r2SCAN+rVV10 predicts that NO/fluorinated β-Ga2O3(010) (F_t 2.9 nm⁻², F_br 8.7 nm⁻²) (coverage 0.73 per nm², intact) (remark: the surface is metastable, as it has a lower form) has a length of the shortest adsorbate-to-surface N-Ga bond of 2.26 Å and a largest N-O bond length change upon adsorption of -0.013 Å.